Calculations on the thermal Ir ALD process (precursor: Ir(CH2CHCHCH2)(C5H5), reactant: H2, substrate: Ir(211)) (doses: 10 Pa for 2 s then 100 Pa for 10 s, with 5 s purges) with a mean-field microkinetic model on r2SCAN+rVV10//rev-vdW-DF2 (worse than guessing on published processes) (remark: this model missed its lab check; every site acts as a step edge in the model; the precursor already loosens a ligand as it lands; the model has no sink for the precursor's carbon, so any that stays limits growth; self-limited growth) yield a net areal density of Ir atoms added per cycle at 200 °C of 0.30 atoms/nm², a net areal density of Ir atoms added per cycle at 300 °C of 10 atoms/nm² and a net areal density of Ir atoms added per cycle at 400 °C of 4.9 atoms/nm².